{"compound": "Cu substituting for Ir at the Σ3 (112)[1-10] symmetric tilt grain boundary in CsCl-type IrAl", "system": "one solute atom per 0.88 nm²", "method": "RPBE", "remark": "not checked against measurements", "min E_seg vs. substitutional solute in bulk IrAl (E_seg < 0: segregation favored) [eV]": -0.47}